DFT results

crystal  symmetry  system  method  result
dicobalt germanide (Co₂Ge)  -  (100) surface slab, about 7 Å thick, with Ir for the outermost Co  hybrid DFT (HSE06)  density of states within about 0.2 eV of the Fermi energy 0.215 states/eV per atom; near-E_F spin polarization 17.77 %; largest atomic spin magnetic moment 2.104 Bohr magnetons
Rh₆CuNiAl₄  #139  -  SevenNet-0 (machine-learned potential)  volume 13.5 Å^3/atom
FePt₂  #139  -  LDA+SOC  density of states within about 0.2 eV of the Fermi energy 0.912 states/eV per atom; largest atomic spin magnetic moment 2.725 Bohr magnetons; highest atom-resolved orbital moment m_L in absolute value 0.063 Bohr magnetons
V5Al3  I-4m2  (100) surface, 9.2 Å film  DFT (PBEsol)  E_surf 2.42 J/m²